Calculated properties

r²SCAN gives InGa2N3 (P63mc, #186) a G_Hill of 84.91 GPa, a Hill-averaged Young's modulus of 218.5 GPa, a C11 of 287.4 GPa, a C12 of 113.7 GPa and a C13 of 96.24 GPa.
MACE-MPA-0 (machine-learned potential) gives MgGeSn2O6 (R3, #146) a G_Hill of 41.82 GPa, a Hill-averaged Young's modulus of 113.0 GPa, a C11 of 209.2 GPa, a C12 of 133.6 GPa, a C13 of 82.59 GPa and a C33 of 154.0 GPa.
GGA-PBEsol gives rock salt MgS (Fm-3m, #225) a G_Hill of 54.95 GPa, a Hill-averaged Young's modulus of 133.7 GPa, a C11 of 153.2 GPa, a C12 of 41.09 GPa and a C44 of 54.21 GPa.
MACE-MPA-0 (machine-learned potential) gives Mn2SSe (P3m1, #156) a G_Hill of 13.45 GPa, a Hill-averaged Young's modulus of 36.25 GPa, a C11 of 57.43 GPa, a C12 of 32.01 GPa, a C13 of 29.11 GPa and a C33 of 62.31 GPa.
LDA predicts that 2H-CuGaO2 (P63/mmc) has a G_Hill of 66.83 GPa, a Hill-averaged Young's modulus of 178.9 GPa, a C13 of 121.8 GPa, a C33 of 549.0 GPa and a C44 of 32.21 GPa.
PET-OMAD-S (machine-learned potential) gives TaSbO5 (Pm, #6) a G_Hill of 64.26 GPa, a Hill-averaged Young's modulus of 172.5 GPa, a Poisson's ratio (Voigt–Reuss–Hill average) of 0.342, a polycrystalline P-wave velocity of 6.385 km s⁻¹, a v_t (polycrystal) of 3.126 km s⁻¹ and an elastic-constant Debye temperature T_D of 435.7 K.
LDA gives CdO (F-43m, #216) a G_Hill of 15.32 GPa, a Hill-averaged Young's modulus of 44.05 GPa, a C11 of 126.1 GPa, a C12 of 113.7 GPa, a C44 of 27.54 GPa and a Poisson's ratio (Voigt–Reuss–Hill average) of 0.438.
SevenNet-0 (machine-learned potential) gives Ga3V3N8 (P-6, #174) a G_Hill of 22.66 GPa, a Hill-averaged Young's modulus of 63.86 GPa, a C11 of 139.8 GPa, a C12 of 107.8 GPa, a C13 of 88.33 GPa and a C33 of 211.3 GPa.